- niobium dioxide (NbO<sub>2</sub>) (C2/m, no. 12), -4.5% uniaxial strain parallel to [001]: PBE first-shell O bond distance (max.) 2.150 Å, strain averaged over the two transverse directions 1.311 %
- calcium carbonate (CaCO<sub>3</sub>) (Pnma, no. 62), (001) plane strained biaxially by +1.6%: r2SCAN first-shell O bond distance (max.) 1.297 Å, ε<sub>zz</sub> (z normal to the (001) plane) -2.523 %
- Mg<sub>4</sub>O<sub>7</sub>Zn<sub>3</sub> (Imm2, no. 44): PBE first-shell O bond distance (max.) 2.180 Å
- NbOS<sub>5</sub>TaTl<sub>2</sub> (Pmmm, no. 47): PBEsol first-shell O bond distance (max.) 2.215 Å
- LiMoO<sub>8</sub>P<sub>2</sub> (P2<sub>1</sub>/c, no. 14), -1.5% uniaxial strain parallel to [100]: PBE first-shell O bond distance (max.) 1.599 Å, strain averaged over the two transverse directions 0.420 %
- baddeleyite titanium dioxide, (001) plane strained biaxially by +0.8%: PBEsol first-shell O bond distance (max.) 2.203 Å, ε<sub>zz</sub> (z normal to the (001) plane) -0.604 %
- magnesium metagermanate (MgGeO<sub>3</sub>) (Cm, no. 8), -0.5% uniaxial strain parallel to [100]: r2SCAN (remark: doubtful: the result may have an error that comes from the set-up or the analysis) first-shell O bond distance (max.) 2.140 Å
- TaVO5 (Pm), at 9 GPa: LDA first-shell O bond distance (max.) 2.045 Å, change in cell volume -8.613 %
- Sn3ZnO4 (Pmm2): PBE+D3(BJ) first-shell O bond distance (max.) 2.244 Å
- alpha-Bi2SeO5 (Aem2), -1.5% biaxial strain in the (100) plane: r2SCAN+D3(BJ) first-shell O bond distance (max.) 2.430 Å, ε<sub>zz</sub> (z normal to the (100) plane) 1.338 %
- O<sub>5</sub>SnW (Pm, no. 6), (001) plane strained biaxially by -1.6%: PBEsol first-shell O bond distance (max.) 2.170 Å, ε<sub>zz</sub> (z normal to the (001) plane) 0.593 %
- CdO<sub>3</sub>Zn<sub>2</sub> (Cm, no. 8), (001) plane strained biaxially by +1.2%: PBEsol first-shell O bond distance (max.) 2.183 Å, ε<sub>zz</sub> (z normal to the (001) plane) -1.131 %
- IrO<sub>8</sub>Ru<sub>3</sub> (Cmmm, no. 65), (010) plane strained biaxially by -1%: r2SCAN (remark: doubtful) first-shell O bond distance (max.) 1.999 Å
- ordered In<sub>0.5</sub>Ga<sub>1.5</sub>O<sub>3</sub> (Cm, no. 8), -2% uniaxial strain parallel to [100]: PBE first-shell O bond distance (max.) 2.224 Å, strain averaged over the two transverse directions 0.584 %
- CrO<sub>6</sub>W (P2<sub>1</sub>/m, no. 11), (001) plane strained biaxially by +3%: rev-vdW-DF2 first-shell O bond distance (max.) 2.010 Å, ε<sub>zz</sub> (z normal to the (001) plane) -3.991 %
- GeO<sub>8</sub>Si<sub>2</sub>Sn (Immm, no. 71), under an applied pressure of 12 GPa: PBEsol first-shell O bond distance (max.) 1.982 Å, change in cell volume -4.315 %